Benchmark for CaIn2 (P63/mmc)

Lattice constant c: calculated: PBEsol 7.632 Å; PBE 7.809 Å; r2SCAN 7.811 Å | expt.: 7.75 Å (CaIn2 type)
Lattice constant a: calculated: PBEsol 4.872 Å; r2SCAN 4.904 Å; PBE 4.962 Å | expt.: 4.895 Å (CaIn2 type)